Calculated properties

formula	space group	theory	remark	energy relative to the composition-weighted average of Au2C3S3 and Au2C3Se3 in their P-1 forms [meV/atom]
Au4C6Se3S3	P1, no. 1	PET-OMAD-S (machine-learned potential)	doubtful: the cell and its end members may not have kept one structure	2.984